dissociation of adsorbed Mo(NH)I2 into adsorbed MoNI2 and H on Mo/N-terminated β-Mo2N(001)
functional: optB88-vdW//rev-vdW-DF2
remark: the same calculation in rev-vdW-DF2 missed its lab check; the program warned about an electronic state
activation barrier from the adsorbed reactant: 1.33 eV

MoO(C6H6)(ads) → MoO(ads) + C6H6(ads) on Mo(110)
functional: RPBE//rev-vdW-DF2
remark: the saddle has no imaginary mode on a rigid slab
activation barrier from the adsorbed reactant: 0.57 eV

elementary step SiICH2CHCH2* + * → SiCH2CHCH2* + I* on NiSi2(111) with Si termination
functional: RPBE//rev-vdW-DF2
activation barrier from the adsorbed reactant: 0.21 eV

the reaction POF3* → PF3* + O* on Ru(0001)
functional: RPBE//rev-vdW-DF2
activation barrier from the adsorbed reactant: 0.01 eV
energy of the transition state relative to the gas-phase reactant: 0.02 eV

the reaction SiBr3I* → SiBr3* + I* on Si-terminated NbSi2(10-12)
functional: rev-vdW-DF2
remark: this method missed its lab check
activation barrier from the adsorbed reactant: 0.09 eV
energy of the transition state relative to the gas-phase reactant: -0.60 eV

reaction Ir(CH2CHCHCH2)(Cp)* → Ir(CH2CHCCH2)(Cp)* + H* on Ir(211)
functional: r2SCAN+rVV10//rev-vdW-DF2
remark: the same calculation in rev-vdW-DF2 missed its lab check; the barrier may be far too high, as the path may not begin at the reactant's lowest pose
activation barrier from the adsorbed reactant: 0.69 eV
energy of the transition state relative to the gas-phase reactant: -4.41 eV

reaction Rh(EtCp)* → Rh(cyclo[C(CHCH3)CHCHCHCH])* + H* on Rh(211)
functional: rev-vdW-DF2
remark: this method missed its lab check
activation barrier from the adsorbed reactant: 0.57 eV

cleavage of bromine from surface-bound SiBrCl3, with SiCl3 and Br both staying adsorbed, on tetragonal WSi2(112) terminated by silicon
functional: RPBE//rev-vdW-DF2
remark: the reactant is unbound in this method, so this means little
activation barrier from the adsorbed reactant: 0.63 eV

the reaction Al(CH3CH(CH3)O)(CH3)2* → Al(CH3CH(CH3)O)(CH3)* + CH3* on Al-terminated γ-TiAl(110)
functional: rev-vdW-DF2
remark: this method missed its lab check; the top lies below the separated reactants or products
activation barrier from the adsorbed reactant: 0.01 eV
energy of the transition state relative to the gas-phase reactant: -1.89 eV

the reaction cyclo[CH(SiCl)CHCHCHCH]* → (Cp)* + SiCl* on Si-terminated MnP-type RhSi(011) (axes b < a < c)
functional: RPBE//rev-vdW-DF2
activation barrier from the adsorbed reactant: 0.51 eV

reaction Ti(N(CH3)2)Cl2* → TiCl2* + N(CH3)2* on Si-terminated C54-TiSi2(111)
functional: optB88-vdW//rev-vdW-DF2
remark: the same calculation in rev-vdW-DF2 missed its lab check
activation barrier from the adsorbed reactant: 0.40 eV

bond scission in SiClF* yielding SiF* + Cl* on hexagonal MoSi2(10-11) terminated by Si atoms
functional: optB88-vdW//rev-vdW-DF2
remark: the same calculation in rev-vdW-DF2 missed its lab check; the surface itself rearranges
activation barrier from the adsorbed reactant: 0.48 eV